Computed values

Within DFT (LDA), GeHf₂C₂Sn (P3m1) is found to have a density of states within about 0.2 eV of the Fermi level of 0.330 states/eV per atom.
Within DFT-PBE, D03 Cu3Al (Fm-3m) (on the lattice of Ni3Al) is found to have a density of states within about 0.2 eV of the Fermi level of 0.257 states/eV per atom and a mean Fermi velocity of 11.92 10⁵ m/s.
Within AM05, simple cubic Bi (Pm-3m) is found to have a density of states within about 0.2 eV of the Fermi level of 0.566 states/eV per atom and a mean Fermi velocity of 16.35 10⁵ m/s.
TiN (uniaxially strained by -1% along [110]) was studied in DFT-r2SCAN, where its density of states within about 0.2 eV of the Fermi level equals 0.411 states/eV per atom, its mean Fermi velocity equals 7.217 10⁵ m/s, its energy relative to the unstrained cell equals 1.451 meV/atom and its uniaxial stress, positive in tension equals -4.793 GPa.